DFT results

With SCAN, we obtain for MgIr6Ga6 [P6/mmm] (remark: doubtful: it includes the strain energy of another functional's geometry) a formation energy of -0.29 eV/atom.
Calculations on OsSnO [Pmn21] with GGA-PBEsol yield a formation energy of -0.15 eV/atom.
With r²SCAN, we obtain for SrPbTi2O6 [Pmn21] a formation energy of -3.00 eV/atom.
With PBE+D3(BJ), we obtain for ZrSnSe4 [P2/m] a formation energy of -0.79 eV/atom.
With SevenNet-l3i5 (machine-learned potential), we obtain for PbSn4Te5 [I4/mmm] a formation energy of -0.32 eV/atom.
Calculations on Zr3Si3N8 [Imm2] with GGA-PBE yield a formation energy of -0.96 eV/atom.
With GGA-PBE, we obtain for NbN [P63mc] a formation energy of -0.79 eV/atom. In experiments on NbN (phase not stated), the formation enthalpy is -236.4 kJ/mol, or -1.225 eV/atom (298.15 K).
With DFT-LDA, we obtain for NbSeTe [R3m] a formation energy of -0.66 eV/atom.
With r²SCAN, we obtain for Sc4AsN3 [Cm] a formation energy of -1.65 eV/atom.
Calculations on rock-salt rubidium chloride with MACE-MPA-0 (machine-learned potential) yield a formation energy of -2.05 eV/atom. Measurements on it find a formation enthalpy of -430.5 kJ/mol, or -2.231 eV/atom (298 K).
Calculations on a two-dimensional (2D) nanosheet of Sc2SeTe2 with GGA-PBE yield a formation energy of -1.33 eV/atom.
Calculations on Zr3Ta3Al2C4 [P3m1] with MACE-MPA-0 (machine-learned potential) yield a formation energy of -0.67 eV/atom.